Computed values

| Compound | Symmetry | experimental value | Functional | Result |
|---|---|---|---|---|
| Fe7InCN | F-43m | - | r2SCAN | Poisson's ratio (Hill) 0.317; polycrystalline P-wave velocity 6.108 km s⁻¹; polycrystalline transverse sound velocity 3.160 km s⁻¹; Debye temperature ΘD from the average sound velocity 465.7 K |
| V6RhNi | Pm-3 | - | r2SCAN | Poisson's ratio (Hill) 0.295; polycrystalline P-wave velocity 6.977 km s⁻¹; polycrystalline transverse sound velocity 3.764 km s⁻¹; Debye temperature ΘD from the average sound velocity 533.1 K |
| V2Al3 | P4_132 | - | PBEsol | Poisson's ratio (Hill) 0.304; polycrystalline P-wave velocity 7.132 km s⁻¹; polycrystalline transverse sound velocity 3.786 km s⁻¹; Debye temperature ΘD from the average sound velocity 514.4 K |
| PdNi3 | C2/m | - | r2SCAN | Poisson's ratio (Hill) 0.304; polycrystalline P-wave velocity 5.573 km s⁻¹; polycrystalline transverse sound velocity 2.959 km s⁻¹; Debye temperature ΘD from the average sound velocity 431.6 K |
| Am2AsP | P4/mmm | - | r2SCAN | Poisson's ratio (Hill) 0.221; polycrystalline P-wave velocity 3.577 km s⁻¹; polycrystalline transverse sound velocity 2.141 km s⁻¹; Debye temperature ΘD from the average sound velocity 240.2 K |
| Sr3CaO4 | Pm-3m | - | r2SCAN | Poisson's ratio (Hill) 0.233; polycrystalline P-wave velocity 6.301 km s⁻¹; polycrystalline transverse sound velocity 3.719 km s⁻¹; Debye temperature ΘD from the average sound velocity 481.9 K |
| body-centered cubic Ta | - | Poisson's ratio = 0.342 (fiber), longitudinal speed of sound = 4.16 km/s, transverse speed of sound = 2036 m/s, or 2.036 km/s (293 K), Debye temperature = 240 K (bcc) | HSE06 | Poisson's ratio (Hill) 0.354; polycrystalline P-wave velocity 4.179 km s⁻¹; polycrystalline transverse sound velocity 1.984 km s⁻¹; Debye temperature ΘD from the average sound velocity 253.3 K |
| KAg3ZrSe4 | P-43m | - | r2SCAN | Poisson's ratio (Hill) 0.446 |